First-principles data

| Crystal | System | Theory | Remark | log10 k_fwd (k_fwd in s⁻¹, adsorbed reactant) at 250 °C |
|---|---|---|---|---|
| amorphous SiO2 film surface with an areal OH density of 4.1/nm² | reaction O-[C8H11O2Si]* + HfCp(NMe2)3 → O-Hf(C5H5)(NMe2)2* + [C8H11O2Si]NMe2 (HfCp(NMe2)3 = (cyclopentadienyl)tris(dimethylamido)hafnium) at a full inhibitor layer of trimethoxy(phenyl)silane (bound by SiPh(OMe)3 + H* → SiC8H11O2* + CH4O; 2.1 per nm²), less one molecule per cell,, 1.45 nm² periodic slab, gas held at 10 Pa | transition-state theory on HSE06-D3(BJ)//r2SCAN+rVV10 | not checked against measurements; an unconfirmed saddle; one patch of a glass that a learned potential made; the reference layer relaxed to a lower form; the slab has a lower form; with estimated vibrations | -7.6 |
| a-Si3N4 with 4.3 NH2/nm² and 4.3 NH/nm² | reaction N-H* + MoCp2H2 → N-MoH(C5H5)2* + H2 (MoCp2H2 = bis(cyclopentadienyl)dihydridomolybdenum) at a full inhibitor layer of acetylacetone (enol) (bound by Hacac + NH2* → C5H7O2* + NH3; 3.4 per nm²), less one molecule per cell,, 1.16 nm² periodic slab, gas held at 10 Pa | transition-state theory on optB88-vdW//r2SCAN+rVV10 | not checked against measurements; a spectator ligand has slipped on or left its metal; an unconfirmed saddle; its edge-sharing tetrahedra may be unusually reactive; one patch of a glass that a learned potential made; the slab has a lower form; with estimated vibrations | -17.9 |